DFT results

Task: estimate the HSEsol result for NiPtAl2 [I-4m2].
Answer: lowest zone-center optical phonon frequency (negative if imaginary) 145.0 cm-1

Task: estimate the AM05 result for BaCa3Pd [Pm-3m].
Answer: theoretical energy band gap 0.00 eV

Task: estimate the PBEsol result for Ti2WAl [P4/mmm].
Answer: D(E) averaged from about 0.2 eV below to about 0.2 eV above E_F 0.600 states/eV per atom, average band velocity magnitude at E_F 3.904 10⁵ m/s, shear modulus (VRH average) 79.46 GPa, Young's modulus (Voigt–Reuss–Hill average) 203.5 GPa, C11 254.8 GPa and C12 117.2 GPa

Q: What does r2SCAN give for KNa4CuO2Se [P4/mmm] (+1.5% uniaxial strain along [001])?
A: The a is 4.609 Å, the cell length c is 8.843 Å, the D_calc is 2.702 g/cm^3, the average nearest-neighbor distance ⟨d_NN⟩ is 2.285 Å, the shortest Cu–X distance (X in the first shell) is 1.788 Å and the distance from copper to the furthest atom in its first coordination sphere is 1.788 Å.

Q: What does HSE06 give for HfAl5 [Cmmm] (+1% uniaxial strain along [001])?
A: The theoretical energy band gap is 0.00 eV.

Q: What does r2SCAN+rVV10 give for NbCoRuSi2 [I-4m2] (on the lattice of NbCoNiSi2)?
A: The D(E) averaged from about 0.2 eV below to about 0.2 eV above E_F is 0.621 states/eV per atom.

Task: estimate the LDA result for FeIr2Cd3 [P4/mmm] (remark: not the ground state).
Answer: cell volume per atom 15.6 A^3/atom

Task: estimate the PBEsol result for Sc6Al2CN [Fm-3m] (-1.2% uniaxial strain along [111]).
Answer: bulk resistivity at room temperature 21.7 μΩ·cm